Relaxed structures from a DFT study of Be on Ga's site next to Zn on Ga's site in GaN (P63mc)

They can include metastable forms and reference structures, such as a clean host or a free molecule. Learned potentials proposed many of the starting structures, and made any amorphous part.

A periodic cell (BeGa148N150Zn, charge -1, net moment 1 μB), relaxed in HSE06:
300
Lattice="15.9242 0 0 -7.9621 13.7908 0 0 0 15.534" pbc="T T T"
Ga 6.382 1.838 -0.001
Be 12.766 1.782 0.039
Zn -1.489 4.635 0.048
Ga 4.778 4.595 0
Ga 7.963 4.596 0.002
Ga 11.15 4.577 0.015
Ga 9.559 7.35 0
Ga -3.181 7.356 -0.002
Ga 6.368 7.357 0
Ga -4.781 10.118 0
Ga 1.6 10.129 -0.001
Ga 4.776 10.12 0
Ga 7.956 10.122 -0.001
Ga -6.378 12.874 -0.001
Ga -3.185 12.874 -0.001
N 12.742 1.827 1.842
N 0 1.835 1.954
N 3.184 1.837 1.952
N 6.371 1.838 1.953
N 9.556 1.84 1.952
N -1.604 4.591 2.019
N 1.589 4.594 1.951
N 4.776 4.596 1.954
N 7.959 4.597 1.954
N 11.143 4.597 1.957
N -3.189 7.359 1.955
N -0.007 7.354 1.951
N 3.181 7.353 1.953
N 6.368 7.354 1.954
N 9.555 7.353 1.954
N -4.779 10.114 1.955
N -1.594 10.115 1.952
N 1.591 10.115 1.953
N 4.776 10.11 1.953
N 7.961 10.112 1.953
N -6.37 12.868 1.954
N -3.185 12.871 1.953
N 0 12.872 1.952
N 3.186 12.87 1.951
N 6.369 12.866 1.953
Ga 11.183 0.938 2.543
Ga 14.301 0.935 2.544
Ga 12.742 3.631 2.543
Ga 1.583 0.92 2.582
Ga 4.776 0.921 2.585
Ga 7.971 0.922 2.583
Ga -0.013 3.671 2.587
Ga 3.178 3.676 2.584
Ga 6.369 3.676 2.588
Ga 9.556 3.674 2.585
Ga -1.603 6.423 2.59
Ga 1.584 6.431 2.582
Ga 4.774 6.435 2.587
Ga 7.962 6.435 2.588
Ga 11.151 6.43 2.587
Ga -3.186 9.193 2.587
Ga -0.001 9.191 2.584
Ga 3.183 9.193 2.586
Ga 6.368 9.194 2.587
Ga 9.553 9.193 2.587
Ga -4.78 11.953 2.588
Ga -1.591 11.953 2.586
Ga 1.598 11.958 2.582
Ga 4.778 11.955 2.581
Ga 7.957 11.956 2.583
N 1.593 0.917 4.54
N 4.777 0.919 4.541
N 7.962 0.919 4.539
N 11.15 0.919 4.52
N 14.327 0.919 4.523
N 0.004 3.673 4.548
N 3.184 3.677 4.541
N 6.368 3.677 4.542
N 9.55 3.678 4.54
N 12.73 3.665 4.528
N 1.59 6.434 4.54
N 4.776 6.435 4.542
N 7.96 6.435 4.543
N 11.146 6.435 4.543
N -3.186 9.195 4.543
N 0 9.194 4.541
N 3.184 9.193 4.541
N 6.369 9.193 4.543
N 9.553 9.193 4.542
N 4.776 11.949 4.538
N -4.777 11.952 4.543
N -1.593 11.952 4.542
N 1.591 11.952 4.539
N 7.962 11.95 4.54
N -1.595 6.441 4.551
Ga -0.007 1.834 5.165
Ga 3.182 1.837 5.174
Ga 6.371 1.837 5.175
Ga 9.562 1.835 5.164
Ga 12.738 1.836 5.165
Ga -1.601 4.589 5.155
Ga 1.589 4.594 5.176
Ga 4.775 4.595 5.176
Ga 7.963 4.595 5.177
Ga 11.151 4.589 5.166
Ga -3.186 7.355 5.178
Ga -0.003 7.354 5.176
Ga 3.181 7.354 5.174
Ga 6.368 7.355 5.177
Ga 9.555 7.353 5.176
Ga -4.779 10.113 5.176
Ga -1.593 10.113 5.175
Ga 1.592 10.115 5.174
Ga 4.776 10.115 5.176
Ga 7.961 10.114 5.176
Ga -6.372 12.872 5.175
Ga -3.185 12.872 5.176
Ga 0.001 12.872 5.174
Ga 3.186 12.877 5.163
Ga 6.367 12.877 5.163
N -0.001 1.836 7.124
N 3.184 1.837 7.13
N 6.37 1.838 7.131
N 9.555 1.838 7.122
N 12.738 1.836 7.124
N -1.595 4.595 7.12
N 1.592 4.596 7.132
N 4.777 4.596 7.13
N 7.962 4.596 7.132
N 11.145 4.596 7.125
N -3.187 7.356 7.133
N 0 7.356 7.132
N 3.184 7.355 7.129
N 6.369 7.355 7.131
N 9.553 7.355 7.131
N -4.779 10.113 7.131
N -1.593 10.114 7.13
N 1.592 10.114 7.13
N 4.776 10.113 7.131
N 7.961 10.113 7.131
N -6.371 12.87 7.13
N -3.185 12.871 7.131
N 0 12.872 7.13
N 3.185 12.871 7.122
N 6.369 12.869 7.121
Ga 1.589 0.92 7.765
Ga 4.776 0.92 7.767
Ga 7.965 0.921 7.766
Ga 11.147 0.918 7.759
Ga 14.331 0.917 7.758
Ga -0.005 3.675 7.761
Ga 3.183 3.676 7.765
Ga 6.369 3.677 7.766
Ga 9.557 3.675 7.763
Ga 12.74 3.676 7.757
Ga -1.594 6.43 7.762
Ga 1.591 6.435 7.765
Ga 4.776 6.435 7.766
Ga 7.962 6.435 7.767
Ga 11.146 6.432 7.764
Ga -3.185 9.194 7.766
Ga 0 9.194 7.766
Ga 3.184 9.194 7.766
Ga 6.368 9.194 7.767
Ga 9.553 9.194 7.767
Ga -4.779 11.953 7.767
Ga -1.592 11.953 7.767
Ga 1.595 11.954 7.765
Ga 4.777 11.955 7.764
Ga 7.958 11.954 7.766
N 1.59 0.92 9.718
N 4.777 0.92 9.721
N 7.965 0.921 9.721
N 11.146 0.918 9.709
N 14.332 0.916 9.706
N -0.004 3.675 9.717
N 3.185 3.676 9.718
N 6.37 3.677 9.72
N 9.556 3.675 9.719
N 12.739 3.677 9.71
N -1.593 6.433 9.717
N 1.592 6.436 9.716
N 4.776 6.435 9.72
N 7.962 6.435 9.72
N 11.145 6.433 9.718
N -3.185 9.196 9.719
N 0 9.196 9.719
N 3.184 9.194 9.719
N 6.369 9.194 9.72
N 9.553 9.194 9.721
N -4.778 11.953 9.72
N -1.592 11.953 9.72
N 1.595 11.955 9.72
N 4.777 11.955 9.72
N 7.959 11.953 9.72
Ga 12.741 1.834 10.344
Ga -0.009 1.834 10.362
Ga 3.181 1.837 10.358
Ga 6.372 1.838 10.358
Ga 9.563 1.836 10.364
Ga -1.597 4.592 10.36
Ga 1.589 4.595 10.352
Ga 4.776 4.596 10.356
Ga 7.964 4.595 10.356
Ga 11.151 4.593 10.356
Ga -3.186 7.354 10.353
Ga -0.001 7.354 10.353
Ga 3.183 7.355 10.357
Ga 6.369 7.355 10.357
Ga 9.556 7.354 10.358
Ga -4.778 10.114 10.357
Ga -1.593 10.114 10.357
Ga 1.593 10.116 10.357
Ga 4.776 10.117 10.356
Ga 7.961 10.116 10.358
Ga -6.373 12.873 10.358
Ga -3.185 12.872 10.357
Ga 0.002 12.873 10.358
Ga 3.187 12.879 10.364
Ga 6.368 12.879 10.366
N -0.013 1.828 12.308
N 3.181 1.837 12.311
N 6.373 1.838 12.311
N 9.568 1.837 12.316
N 12.743 1.833 12.277
N -1.599 4.592 12.317
N 1.594 4.598 12.299
N 4.778 4.596 12.308
N 7.964 4.597 12.308
N 11.154 4.592 12.31
N -3.191 7.358 12.3
N 0.001 7.357 12.302
N 3.184 7.356 12.309
N 6.369 7.355 12.31
N 9.556 7.353 12.312
N -4.779 10.115 12.309
N -1.593 10.115 12.31
N 1.594 10.119 12.31
N 4.777 10.115 12.308
N 7.961 10.115 12.311
N -6.371 12.871 12.309
N -3.185 12.872 12.31
N 0.002 12.874 12.31
N 3.189 12.884 12.316
N 6.367 12.881 12.317
Ga 4.776 0.921 12.948
Ga 12.746 3.647 12.948
Ga 3.181 3.677 12.945
Ga 6.371 3.677 12.945
Ga 9.56 3.676 12.946
Ga 1.588 6.433 12.944
Ga 4.775 6.435 12.946
Ga 7.963 6.435 12.946
Ga 11.152 6.429 12.947
Ga -3.186 9.193 12.947
Ga 0.001 9.194 12.946
Ga 3.184 9.196 12.946
Ga 6.368 9.196 12.946
Ga 9.554 9.195 12.947
Ga -4.78 11.954 12.947
Ga -1.59 11.954 12.947
Ga 1.601 11.962 12.95
Ga 4.778 11.957 12.95
Ga 1.579 0.921 12.953
Ga 7.974 0.923 12.951
Ga 11.177 0.937 12.992
Ga 14.307 0.933 13.002
Ga 0.002 3.667 12.95
Ga -1.597 6.438 12.951
Ga 7.955 11.96 12.951
N 1.578 0.913 14.902
N 4.78 0.922 14.9
N 7.984 0.928 14.902
N 11.243 0.982 14.932
N 14.238 0.964 14.942
N 12.598 3.45 14.889
N 0.048 3.633 14.866
N 3.195 3.676 14.896
N 6.373 3.678 14.898
N 9.55 3.68 14.896
N 1.587 6.433 14.897
N 4.776 6.436 14.899
N 7.961 6.436 14.899
N 11.152 6.42 14.901
N -1.61 6.487 14.871
N -3.193 9.205 14.899
N 0.008 9.208 14.898
N 3.185 9.194 14.898
N 6.368 9.194 14.898
N 9.552 9.193 14.9
N 4.778 11.949 14.897
N -4.78 11.955 14.899
N -1.587 11.958 14.899
N 1.611 11.974 14.901
N 7.95 11.961 14.902
Ga -0.056 1.835 15.528
Ga 3.171 1.835 15.53
Ga 9.613 1.837 15.531
Ga 1.586 4.582 15.527
Ga -0.013 7.356 15.527
Ga 3.177 7.353 15.532
Ga -1.593 10.116 15.531
Ga 0.011 12.88 15.532
Ga 3.217 12.921 15.531
Ga 6.349 12.918 15.53

A periodic cell (BeGa148N150Zn, charge -2), relaxed in HSE06:
300
Lattice="15.9242 0 0 -7.9621 13.7908 0 0 0 15.534" pbc="T T T"
Ga 6.368 1.84 0
Ga 4.766 4.595 -0.001
Ga 3.177 7.349 0
Ga 6.37 7.352 0
Ga 9.563 7.35 0
Ga 1.585 10.102 -0.001
Ga 4.776 10.119 -0.001
Ga 7.965 10.112 0.001
Ga -3.187 12.872 -0.001
N -1.594 4.601 1.842
N 0 1.838 1.951
N 3.186 1.839 1.955
N 6.367 1.838 1.956
N 9.55 1.837 1.954
N 12.739 1.837 2.033
N 1.592 4.598 1.951
N 4.776 4.596 1.955
N 7.963 4.596 1.954
N 11.146 4.601 1.952
N -3.186 7.356 1.951
N 0.002 7.356 1.953
N 3.187 7.355 1.955
N 6.369 7.354 1.956
N 9.552 7.357 1.956
N -4.777 10.113 1.954
N -1.593 10.114 1.954
N 1.591 10.11 1.956
N 4.777 10.112 1.955
N 7.963 10.111 1.957
N -6.369 12.872 1.953
N -3.185 12.871 1.955
N -0.001 12.871 1.954
N 3.182 12.869 1.955
N 6.372 12.866 1.955
Ga -0.044 3.696 2.53
Ga 12.776 3.683 2.529
Ga -1.594 6.39 2.535
Ga 1.58 0.929 2.577
Ga 4.774 0.921 2.587
Ga 7.968 0.922 2.584
Ga 11.164 0.931 2.579
Ga 14.32 0.93 2.576
Ga 3.173 3.68 2.58
Ga 6.371 3.678 2.585
Ga 9.57 3.676 2.576
Ga 1.586 6.431 2.578
Ga 4.775 6.434 2.587
Ga 7.965 6.433 2.586
Ga 11.153 6.428 2.576
Ga -3.183 9.183 2.58
Ga -0.002 9.184 2.582
Ga 3.184 9.193 2.586
Ga 6.369 9.194 2.587
Ga 9.556 9.192 2.587
Ga -4.78 11.952 2.584
Ga -1.592 11.95 2.585
Ga 1.596 11.953 2.583
Ga 4.777 11.959 2.581
Ga 7.958 11.956 2.583
N 1.595 0.919 4.539
N 4.777 0.919 4.544
N 7.959 0.918 4.543
N 14.34 0.912 4.549
N -0.004 3.68 4.518
N 3.185 3.677 4.539
N 6.369 3.678 4.542
N 9.554 3.677 4.539
N 12.743 3.689 4.529
N -1.592 6.434 4.519
N 1.594 6.437 4.538
N 4.777 6.435 4.543
N 7.961 6.436 4.543
N 11.145 6.439 4.538
N -3.185 9.195 4.539
N -0.001 9.194 4.541
N 3.185 9.193 4.543
N 6.37 9.192 4.543
N 9.555 9.194 4.544
N 1.59 11.949 4.542
N 7.964 11.949 4.543
N -4.777 11.951 4.542
N -1.593 11.951 4.543
N 4.777 11.95 4.543
N 11.137 0.913 4.551
Ga 12.741 1.847 5.144
Ga -0.003 1.846 5.161
Ga 3.182 1.839 5.173
Ga 6.37 1.838 5.175
Ga 9.556 1.839 5.174
Ga -1.594 4.597 5.158
Ga 1.582 4.593 5.16
Ga 4.775 4.595 5.175
Ga 7.966 4.594 5.174
Ga 11.156 4.594 5.161
Ga -3.179 7.348 5.16
Ga -0.007 7.349 5.161
Ga 3.181 7.353 5.175
Ga 6.37 7.354 5.177
Ga 9.558 7.353 5.175
Ga -4.775 10.112 5.175
Ga -1.593 10.111 5.174
Ga 1.59 10.112 5.175
Ga 4.776 10.115 5.175
Ga 7.963 10.114 5.176
Ga -6.371 12.874 5.173
Ga -3.186 12.871 5.176
Ga 0.001 12.871 5.175
Ga 3.184 12.874 5.175
Ga 6.37 12.875 5.175
N 0.002 1.84 7.122
N 3.185 1.839 7.13
N 6.369 1.839 7.131
N 9.552 1.84 7.132
N 12.739 1.839 7.114
N -1.591 4.599 7.12
N 1.593 4.597 7.12
N 4.777 4.596 7.131
N 7.961 4.597 7.13
N 11.146 4.598 7.122
N -3.184 7.355 7.121
N 0 7.355 7.121
N 3.184 7.354 7.131
N 6.37 7.354 7.132
N 9.555 7.355 7.131
N -4.776 10.113 7.131
N -1.593 10.112 7.131
N 1.592 10.112 7.131
N 4.777 10.111 7.131
N 7.963 10.112 7.132
N -6.369 12.871 7.13
N -3.185 12.871 7.132
N -0.001 12.871 7.131
N 3.184 12.869 7.132
N 6.37 12.869 7.132
Ga 1.588 0.922 7.765
Ga 4.776 0.92 7.768
Ga 7.964 0.92 7.767
Ga 11.153 0.923 7.761
Ga 14.329 0.925 7.759
Ga -0.001 3.678 7.758
Ga 3.18 3.679 7.765
Ga 6.37 3.678 7.768
Ga 9.559 3.679 7.765
Ga 12.741 3.676 7.754
Ga -1.593 6.433 7.759
Ga 1.588 6.432 7.764
Ga 4.776 6.435 7.768
Ga 7.964 6.434 7.767
Ga 11.151 6.432 7.764
Ga -3.184 9.188 7.766
Ga 0 9.189 7.766
Ga 3.184 9.193 7.767
Ga 6.37 9.194 7.767
Ga 9.555 9.192 7.767
Ga -4.779 11.952 7.768
Ga -1.592 11.95 7.768
Ga 1.593 11.952 7.767
Ga 4.777 11.953 7.766
Ga 7.962 11.953 7.767
N 1.591 0.92 9.718
N 4.776 0.92 9.721
N 7.962 0.919 9.719
N 11.15 0.921 9.715
N 14.331 0.923 9.713
N 0.002 3.678 9.705
N 3.182 3.679 9.719
N 6.37 3.678 9.721
N 9.557 3.68 9.716
N 12.74 3.677 9.703
N -1.592 6.437 9.707
N 1.59 6.434 9.718
N 4.777 6.435 9.721
N 7.963 6.435 9.72
N 11.151 6.435 9.717
N -3.184 9.19 9.721
N 0 9.19 9.72
N 3.184 9.193 9.72
N 6.37 9.193 9.72
N 9.555 9.193 9.72
N -4.778 11.951 9.722
N -1.593 11.951 9.721
N 1.592 11.951 9.719
N 4.777 11.95 9.716
N 7.964 11.951 9.718
Ga -0.004 1.848 10.364
Ga 3.181 1.84 10.36
Ga 6.371 1.838 10.36
Ga 9.559 1.84 10.358
Ga 12.742 1.848 10.373
Ga -1.593 4.595 10.354
Ga 1.582 4.593 10.367
Ga 4.774 4.595 10.36
Ga 7.968 4.594 10.361
Ga 11.158 4.592 10.366
Ga -3.178 7.347 10.367
Ga -0.007 7.348 10.367
Ga 3.18 7.352 10.358
Ga 6.371 7.354 10.359
Ga 9.56 7.351 10.358
Ga -4.775 10.111 10.36
Ga -1.592 10.109 10.36
Ga 1.59 10.112 10.36
Ga 4.777 10.115 10.359
Ga 7.963 10.114 10.359
Ga -6.372 12.875 10.361
Ga -3.185 12.871 10.36
Ga 0.002 12.872 10.36
Ga 3.187 12.876 10.358
Ga 6.369 12.877 10.355
N 3.184 1.84 12.309
N 6.369 1.838 12.31
N 9.552 1.842 12.3
N 0.001 1.852 12.304
N 12.742 1.852 12.313
N -1.586 4.6 12.276
N 1.584 4.594 12.314
N 4.775 4.595 12.312
N 7.965 4.595 12.312
N 11.156 4.595 12.308
N -3.176 7.347 12.315
N -0.007 7.348 12.314
N 3.184 7.354 12.308
N 6.37 7.353 12.311
N 9.556 7.354 12.308
N -4.774 10.111 12.312
N -1.592 10.111 12.311
N 1.59 10.11 12.311
N 4.777 10.111 12.31
N 7.963 10.112 12.309
N -6.37 12.875 12.312
N -3.185 12.871 12.311
N 0 12.871 12.311
N 3.185 12.869 12.301
N 6.369 12.867 12.298
Ga 4.774 0.922 12.949
Ga 6.372 3.678 12.95
Ga 4.775 6.434 12.948
Ga 7.966 6.433 12.949
Ga 3.183 9.193 12.948
Ga 6.37 9.194 12.948
Ga 9.556 9.191 12.949
Ga -1.591 11.95 12.949
Ga 4.778 11.958 12.948
Ga 1.579 0.931 12.956
Ga 7.969 0.924 12.951
Ga 11.155 0.928 12.967
Ga 14.332 0.925 12.965
Ga -0.032 3.691 12.999
Ga 3.172 3.68 12.953
Ga 9.573 3.677 12.953
Ga 12.773 3.697 13.023
Ga -1.592 6.398 13.002
Ga 1.586 6.431 12.951
Ga 11.153 6.427 12.955
Ga -3.181 9.18 12.954
Ga -0.002 9.182 12.953
Ga -4.78 11.952 12.95
Ga 1.598 11.953 12.952
Ga 7.957 11.957 12.951
N 1.592 0.934 14.903
N 4.774 0.922 14.901
N 7.95 0.922 14.901
N 11.098 0.894 14.878
N 14.394 0.879 14.871
N -0.091 3.733 14.932
N 3.169 3.685 14.903
N 6.37 3.682 14.902
N 9.576 3.684 14.902
N 12.856 3.82 14.919
N -1.583 6.347 14.934
N 1.596 6.437 14.898
N 4.777 6.436 14.899
N 7.962 6.436 14.9
N 11.138 6.45 14.898
N -3.181 9.178 14.903
N -0.004 9.176 14.903
N 3.186 9.19 14.9
N 6.369 9.19 14.901
N 9.554 9.192 14.9
N -1.594 11.948 14.901
N 1.588 11.936 14.902
N 4.778 11.948 14.898
N 7.968 11.937 14.899
N -4.779 11.95 14.902
Ga 3.174 1.845 15.532
Ga 9.576 1.835 15.526
Ga -0.044 1.887 15.52
Zn 12.769 1.905 15.53
Be -1.619 4.599 15.521
Ga 1.526 4.589 15.525
Ga 7.983 4.592 15.532
Ga 11.23 4.588 15.52
Ga -3.151 7.301 15.523
Ga -0.032 7.308 15.528
Ga -4.771 10.103 15.532
Ga -1.592 10.101 15.531
Ga -6.38 12.886 15.529
Ga 0.005 12.872 15.53
Ga 3.187 12.895 15.527
Ga 6.373 12.893 15.527

A periodic cell (BeGa148N150Zn, charge -1, net moment 1 μB), relaxed in DD-r2SCAN (18.4% exact exchange):
300
Lattice="15.8551 0 0 -7.9275 13.7309 0 0 0 15.4707" pbc="T T T"
Ga 6.354 1.83 -0.001
Be 12.71 1.77 0.04
Zn -1.479 4.617 0.049
Ga 4.758 4.575 0
Ga 7.929 4.576 0.002
Ga 11.099 4.561 0.016
Ga -3.167 7.325 -0.001
Ga 3.163 7.321 -0.001
Ga 6.34 7.325 0
Ga 9.517 7.319 0
Ga -4.76 10.074 0.001
Ga 1.593 10.085 -0.001
Ga 4.755 10.076 0
Ga 7.921 10.078 0
Ga -6.35 12.818 0
Ga -3.171 12.818 -0.001
Ga 0.011 12.824 -0.001
N 12.687 1.819 1.839
N 0 1.827 1.946
N 3.17 1.829 1.944
N 6.343 1.83 1.945
N 9.514 1.832 1.944
N 1.582 4.574 1.943
N 4.755 4.576 1.946
N 7.925 4.577 1.946
N 11.095 4.577 1.949
N -3.175 7.327 1.947
N -0.007 7.322 1.943
N 3.167 7.321 1.945
N 6.34 7.322 1.946
N 9.513 7.322 1.946
N -4.759 10.071 1.947
N -1.587 10.071 1.944
N 1.584 10.071 1.945
N 4.755 10.066 1.945
N 7.926 10.068 1.946
N -6.342 12.812 1.946
N -3.171 12.815 1.945
N 0 12.816 1.944
N 3.172 12.814 1.943
N 6.342 12.81 1.945
N -1.598 4.571 2.01
Ga 11.134 0.933 2.534
Ga 14.24 0.931 2.535
Ga 12.687 3.616 2.534
Ga 1.576 0.916 2.571
Ga 4.755 0.917 2.575
Ga 7.936 0.917 2.573
Ga -0.013 3.655 2.576
Ga 3.164 3.66 2.574
Ga 6.341 3.66 2.577
Ga 9.514 3.658 2.575
Ga -1.596 6.395 2.58
Ga 1.576 6.403 2.572
Ga 4.753 6.407 2.576
Ga 7.927 6.407 2.578
Ga 11.102 6.403 2.578
Ga -3.172 9.153 2.577
Ga -0.002 9.151 2.573
Ga 3.168 9.153 2.576
Ga 6.34 9.154 2.577
Ga 9.511 9.153 2.577
Ga -4.759 11.902 2.578
Ga -1.584 11.901 2.576
Ga 1.591 11.906 2.572
Ga 4.757 11.902 2.571
Ga 7.922 11.904 2.573
N 1.586 0.913 4.521
N 4.756 0.915 4.522
N 7.927 0.915 4.521
N 11.101 0.915 4.503
N 14.265 0.915 4.505
N 12.675 3.65 4.51
N 0.004 3.657 4.529
N 3.17 3.661 4.522
N 6.341 3.661 4.524
N 9.509 3.662 4.521
N -1.589 6.413 4.532
N 1.583 6.406 4.522
N 4.755 6.407 4.523
N 7.926 6.407 4.524
N 11.097 6.407 4.525
N -3.173 9.155 4.524
N -0.001 9.154 4.522
N 3.17 9.153 4.523
N 6.341 9.153 4.524
N 9.512 9.153 4.524
N -4.757 11.9 4.524
N -1.586 11.901 4.523
N 1.584 11.9 4.52
N 4.755 11.897 4.519
N 7.928 11.898 4.522
Ga -0.007 1.826 5.145
Ga 9.52 1.827 5.143
Ga 12.683 1.828 5.145
Ga -1.594 4.57 5.135
Ga 11.103 4.57 5.146
Ga 3.172 12.821 5.143
Ga 6.34 12.821 5.143
Ga 3.168 1.829 5.153
Ga 6.343 1.829 5.155
Ga 1.582 4.574 5.155
Ga 4.754 4.575 5.155
Ga 7.928 4.575 5.156
Ga -3.172 7.323 5.157
Ga -0.003 7.322 5.155
Ga 3.167 7.322 5.154
Ga 6.34 7.323 5.156
Ga 9.513 7.321 5.156
Ga -4.758 10.069 5.156
Ga -1.586 10.069 5.154
Ga 1.584 10.071 5.153
Ga 4.755 10.071 5.155
Ga 7.926 10.07 5.156
Ga -6.344 12.816 5.154
Ga -3.171 12.816 5.155
Ga 0.001 12.816 5.154
N -0.001 1.828 7.094
N 3.17 1.829 7.1
N 6.342 1.83 7.102
N 9.513 1.83 7.093
N 12.683 1.828 7.095
N -1.588 4.575 7.09
N 1.585 4.576 7.102
N 4.756 4.576 7.101
N 7.927 4.576 7.102
N 11.097 4.576 7.096
N -3.173 7.324 7.104
N -0.001 7.324 7.102
N 3.17 7.323 7.1
N 6.341 7.323 7.102
N 9.511 7.323 7.102
N -4.758 10.07 7.102
N -1.586 10.07 7.101
N 1.585 10.07 7.1
N 4.755 10.069 7.102
N 7.926 10.069 7.102
N -6.343 12.815 7.101
N -3.171 12.815 7.102
N 0 12.816 7.101
N 3.171 12.815 7.093
N 6.341 12.813 7.092
Ga 1.582 0.916 7.734
Ga 4.756 0.916 7.736
Ga 7.931 0.917 7.734
Ga 11.098 0.914 7.728
Ga 14.269 0.913 7.726
Ga -0.005 3.659 7.729
Ga 3.169 3.66 7.734
Ga 6.342 3.661 7.735
Ga 9.515 3.659 7.732
Ga 12.684 3.66 7.726
Ga -1.587 6.403 7.73
Ga 1.584 6.407 7.733
Ga 4.755 6.407 7.735
Ga 7.927 6.407 7.736
Ga 11.097 6.404 7.733
Ga -3.172 9.154 7.735
Ga 0 9.154 7.735
Ga 3.17 9.154 7.734
Ga 6.341 9.154 7.735
Ga 9.512 9.154 7.736
Ga -4.758 11.901 7.735
Ga -1.585 11.901 7.735
Ga 1.588 11.902 7.734
Ga 4.756 11.903 7.733
Ga 7.924 11.902 7.734
N 1.583 0.916 9.679
N 4.756 0.916 9.681
N 7.931 0.917 9.681
N 11.097 0.914 9.67
N 14.27 0.912 9.666
N -0.004 3.659 9.677
N 3.171 3.66 9.678
N 6.342 3.661 9.68
N 9.514 3.659 9.679
N 12.684 3.661 9.67
N -1.586 6.405 9.677
N 1.585 6.408 9.676
N 4.756 6.408 9.68
N 7.927 6.408 9.681
N 11.096 6.406 9.678
N -3.172 9.156 9.679
N 0 9.156 9.679
N 3.17 9.154 9.68
N 6.341 9.154 9.681
N 9.512 9.154 9.681
N -4.757 11.901 9.68
N -1.585 11.902 9.681
N 1.588 11.903 9.68
N 4.756 11.903 9.68
N 7.924 11.901 9.68
Ga -0.009 1.826 10.32
Ga 3.167 1.829 10.316
Ga 6.344 1.83 10.316
Ga 9.521 1.828 10.322
Ga 12.686 1.826 10.302
Ga -1.589 4.573 10.317
Ga 1.582 4.575 10.31
Ga 4.755 4.576 10.314
Ga 7.93 4.575 10.314
Ga 11.102 4.573 10.314
Ga -3.172 7.322 10.311
Ga -0.001 7.323 10.311
Ga 3.169 7.323 10.315
Ga 6.341 7.323 10.315
Ga 9.514 7.322 10.316
Ga -4.757 10.07 10.315
Ga -1.586 10.07 10.315
Ga 1.586 10.072 10.316
Ga 4.755 10.073 10.314
Ga 7.926 10.072 10.316
Ga -6.345 12.817 10.316
Ga -3.172 12.816 10.316
Ga 0.002 12.817 10.316
Ga 3.173 12.823 10.322
Ga 6.34 12.823 10.324
N 12.687 1.826 12.228
N 1.587 4.578 12.248
N -3.177 7.326 12.25
N -0.013 1.82 12.257
N 3.167 1.829 12.26
N 6.346 1.83 12.261
N 9.526 1.829 12.266
N -1.591 4.573 12.265
N 4.757 4.576 12.258
N 7.93 4.577 12.258
N 11.106 4.573 12.259
N 0.001 7.325 12.251
N 3.17 7.324 12.259
N 6.342 7.323 12.26
N 9.514 7.322 12.261
N -4.758 10.071 12.259
N -1.586 10.071 12.259
N 1.587 10.075 12.26
N 4.756 10.071 12.258
N 7.926 10.072 12.261
N -6.344 12.815 12.258
N -3.171 12.816 12.26
N 0.002 12.818 12.26
N 3.175 12.828 12.265
N 6.339 12.825 12.266
Ga 1.572 0.917 12.9
Ga 4.756 0.917 12.895
Ga 7.939 0.919 12.898
Ga 11.129 0.932 12.939
Ga 14.245 0.929 12.948
Ga 12.692 3.633 12.892
Ga 0.003 3.652 12.897
Ga 3.167 3.661 12.893
Ga 6.344 3.661 12.893
Ga 9.519 3.66 12.894
Ga -1.59 6.41 12.898
Ga 1.581 6.405 12.892
Ga 4.755 6.407 12.894
Ga 7.928 6.407 12.894
Ga 11.104 6.402 12.894
Ga -3.173 9.153 12.895
Ga 0.001 9.154 12.894
Ga 3.17 9.156 12.894
Ga 6.34 9.156 12.894
Ga 9.512 9.155 12.895
Ga -4.76 11.902 12.895
Ga -1.583 11.903 12.894
Ga 1.594 11.91 12.897
Ga 4.757 11.905 12.897
Ga 7.92 11.908 12.898
N 1.572 0.909 14.841
N 4.759 0.918 14.839
N 7.95 0.924 14.841
N 12.544 3.443 14.826
N 0.047 3.618 14.805
N 3.181 3.66 14.835
N 6.345 3.662 14.837
N 9.509 3.665 14.836
N 1.58 6.404 14.836
N 4.755 6.408 14.838
N 7.926 6.408 14.838
N 11.103 6.394 14.84
N -1.603 6.459 14.81
N -3.179 9.166 14.838
N 0.007 9.167 14.837
N 3.171 9.154 14.838
N 6.34 9.154 14.838
N 9.51 9.153 14.839
N -4.759 11.903 14.838
N -1.581 11.906 14.838
N 1.604 11.921 14.84
N 4.757 11.897 14.837
N 7.915 11.908 14.841
N 11.193 0.976 14.871
N 14.179 0.957 14.879
Ga -0.055 1.826 15.466
Ga 3.157 1.827 15.467
Ga 9.572 1.829 15.468
Ga 1.579 4.562 15.464
Ga -0.013 7.324 15.464
Ga -1.586 10.072 15.468
Ga 3.202 12.865 15.467
Ga 6.322 12.86 15.467
